Calculated properties

Within RPBE//r²SCAN+rVV10, the reaction SiH4(g) + Cl* → H* + SiH3Cl(g) (exchange with a surface group; the two bonds swap partners) at a surface Si atom on chlorine-covered silicon (001)-2×1 surface with its in-plane lattice parameter changed by +3.0% (2.51 nm² supercell) (remark: not checked against measurements) is found to have a ΔE_ads before reaction (negative if bound) of 0.08 eV, a reaction energy with both reactants and products at infinite separation of -0.14 eV, an energy change from separated reactants to products still adsorbed on the surface of 0.65 eV and a desorption energy of the gaseous product of -0.79 eV. Within HSE06-D3(BJ)//r²SCAN+rVV10 with a CCSD(T) cluster correction, the reaction O-H* + Si2H6 → O-SiH2(SiH3)* + H2 (first ligand exchange) on amorphous SiO2 with 4.1 OH per nm² (1.45 nm² cell) (remark: not checked against measurements; one patch of a glass that a learned potential made) is found to have a pre-reaction adsorption energy (negative = energetically favorable) of -0.62 eV, an E_rxn (non-interacting reactants to non-interacting products) of -1.10 eV, a relative energy of the adsorbed product state before desorption (separated reactants = 0) of -1.15 eV and a desorption energy of the gas-phase product of 0.05 eV.